First-principles data

the reaction Rh(C2H4)2(Cp)* → Rh(C2H4)2* + (Cp)* on Rh(111) precovered with 5.1 O per nm², 1.57 nm² cell by harmonic transition-state theory on optB88-vdW//rev-vdW-DF2 (remark: the same calculation in rev-vdW-DF2 missed its lab check on clean surfaces' barriers; only an estimate, as no saddle converged; may be too fast, as any rise to the separated fragments isn't counted) => log10 of the rate constant of the forward reaction in s⁻¹ at 200 °C 2.0, log10 of the rate constant of the forward reaction in s⁻¹ at 300 °C 3.8, log10 of the rate constant of the forward reaction in s⁻¹ at 400 °C 5.0